DFT results

anosovite-type tantalum(V) nitride, N-site S (S(N)), Wyckoff position 8f, coordinated by 3 Ta at 2.01 Å on average | DFT-r2SCAN | net atomic charge of S from Bader analysis, defect charge state +1: -1.02 e
gas-phase ligand exchange between PtCl2(CO)2 and Si2H6 to form PtHCl(CO)2 and SiH3SiH2Cl | ωB97X-D3(BJ) | reacting Pt-Cl bond length in reactant 1: 2.28 Å | Pt–Cl Mayer bond order in the first reactant (reacting bond): 0.81 | q_Hirshfeld(Pt) in the first reactant: 0.33 e | second reactant's reacting Si–H bond length: 1.49 Å | MBO of the reacting Si–H bond in reactant 2: 0.95 | Hirshfeld partial charge on Si at the reaction site of the second reactant: 0.2 e
2×1 (001) face of Ge with hydrogen on the spectator sites and one dimer made up of the first atom and one Sb atom, reaction Cl* + H* → HCl(g) (recombinative desorption) at neighbouring atoms of two dimers in one row (Ge-Cl and Ge-H), bare Sb (no H), cell area 2.56 nm² | r2SCAN+rVV10 (remark: this method missed its lab check on barriers; no saddle was found) | activation barrier: 2.33 eV
short-circuited Pt/PbZr0.5Ti0.5O3/Pt heterostructure (tetragonal P4mm film, all layers (001)-oriented), 17 cation planes thick, ending in PbO, ordered alloy, fcc Pt strained to fit the film, abrupt single-domain model, planes counted from the interface that the polarization points away from | r2SCAN+rVV10 (remark: not checked against measurements) | PDOS of cation plane 1 at the Fermi level: 0.15 per eV per cation | PDOS of cation plane 2 at the Fermi level: 0.024 per eV per cation | PDOS of cation plane 3 at the Fermi level: 0.0062 per eV per cation | PDOS of cation plane 4 at the Fermi level: 0.00092 per eV per cation | PDOS of cation plane 5 at the Fermi level: 0.00024 per eV per cation | PDOS of cation plane 6 at the Fermi level: 3.4e-05 per eV per cation
process GeCl3(OAc)(g) + e⁻ → GeCl2(OAc)(g) + Cl⁺(g) + 2e⁻ | r2SCAN-D4//ωB97X-D3(BJ) (remark: not checked against measurements) | E_th (thermochemical, 0 K): 16.68 eV
Hf(OiPr)4 adsorbed on Si(100)-(2×1), with one H on each dimer atom, non-dissociative adsorption, θ = 0.42 nm⁻² | r2SCAN+rVV10 | slab deformation energy: 0.01 eV | E(adsorbate in adsorbed geometry) − E(relaxed free adsorbate): 0.03 eV | interaction energy of the strained adsorbate and surface in the distortion/interaction analysis: -0.79 eV | nonlocal dispersion contribution to the adsorption energy: -0.62 eV
aqueous-phase [BaF(OH)(H2O)6], SAPR coordination, 2S+1 = 1 | B3LYP-D4/C-PCM with 12 explicit outer waters | d_avg(Ba–F): 2.704 Å | d_avg(Ba–OH): 2.637 Å | mean Ba–O(water) bond distance: 2.934 Å | number of hydrogen bonds donated to outer-sphere water molecules: 11 | total number of HBs accepted from the outer solvating waters: 8
Ti-for-Ni substitution at the Σ5 (310)[001] symmetric tilt grain boundary in NiAl of CsCl type, X_Ni substitutional at the GB, distance to GB plane 1.2 Å, one X atom per 0.78 nm² | DFT-r2SCAN (remark: not checked against measurements) | ΔE_seg from a substitutional site in bulk NiAl (negative = attractive): -1.48 eV
the 180° domain wall on (10-10) in R3c LiNbO3, the X wall, at +3% biaxial strain across the polar axis | r2SCAN+rVV10 | 2ξ from tanh fit of the wall profile: 2.3 Å
an isolated pair of neutral As and Cs atoms, lowest electronic state found, head-on collision, by centre-of-mass energy | scalar-relativistic PBE0 (remark: not checked against measurements) | minimum internuclear distance at a collision energy of 1 eV: 2.279 Å | minimum internuclear distance at a collision energy of 3 eV: 2.058 Å | minimum internuclear distance at a collision energy of 10 eV: 1.786 Å | minimum internuclear distance at a collision energy of 30 eV: 1.514 Å | minimum internuclear distance at a collision energy of 100 eV: 1.199 Å | minimum internuclear distance at a collision energy of 300 eV: 0.924 Å
a-Si3N4 with 4.3 NH2/nm² and 4.3 NH/nm², etch step (*N)2SiF2 + HF(g) + NH3(g) → (*N)SiF3 + *NH + NH3(g) (HF breaking the Si-N back bond, with NH3 as the proton's relay; once the site has reacted with 1 HF), attack on the 1.75 Å bond of the Si with pre-reaction bonds to F (1.59, 1.61 Å) and N (1.73, 1.75 Å), in a cell of 1.16 nm² | HSE06-D3(BJ)//r2SCAN+rVV10 (remark: r2SCAN+rVV10 missed its lab check on barriers; a lower path may exist; its edge-sharing tetrahedra may be unusually reactive; one patch of a glass that a learned potential made; one site of one small amorphous model; the surface is metastable, as it has a lower form) | ΔE‡ relative to the adsorbed reactants: 1.44 eV | energy of the transition state with respect to the infinitely separated reactants: 0.23 eV | activation energy of the reverse reaction starting from the adsorbed products: 1.96 eV
dissociation of adsorbed SiH4 into adsorbed SiH3 and H on the Si-terminated C54-TiSi2(111) surface precovered with 3.7 N(CH3)2/nm², 1.36 nm² surface supercell | harmonic transition-state theory on RPBE//rev-vdW-DF2 (remark: an adsorbed state may be short-lived; it may split as it lands; the barrier may be far too high, as the top wasn't joined to the reactant; no saddle, as the path falls straight to the products; the reactant is unbound in this method, so this means little) | log10 of the forward rate coefficient in s⁻¹ at 200 °C: -1.5 | log10 of the forward rate coefficient in s⁻¹ at 300 °C: 0.5 | log10 of the forward rate coefficient in s⁻¹ at 400 °C: 1.9